{"formula": "bare Mo(110) vs. a-SiO2 (4.1 OH/nm²)", "case": "initial uptake of MoCl5 after the inhibitor pyrrole (100 Pa; a full layer wherever it stays), precursor pressure at the surface 10 Pa", "xc": "transition-state theory on rev-vdW-DF2//r²SCAN+rVV10 (no better than guessing on published processes)", "remark": "this method missed its lab check on sticking probabilities; first steps on ideal surfaces, not a film's selectivity; one patch of a glass that a learned potential made; the limits are for a further step that takes 1 s or no time; the slab has a lower form; this approach missed its lab check on selectivity; uptake on Mo(110) is rough; uptake on SiO2 is rough", "minimum log10 ratio of the uptake rate on Mo(110) to that on SiO2 at 250 °C": -0.7, "minimum log10 ratio of the uptake rate on Mo(110) to that on SiO2 at 400 °C": -3.2, "minimum log10 ratio of the uptake rate on Mo(110) to that on SiO2 at 550 °C": -5.1, "orders of magnitude by which uptake on Mo(110) is faster than on SiO2 at 250 °C, upper limit": 2.0, "orders of magnitude by which uptake on Mo(110) is faster than on SiO2 at 400 °C, upper limit": -0.4, "orders of magnitude by which uptake on Mo(110) is faster than on SiO2 at 550 °C, upper limit": -0.4}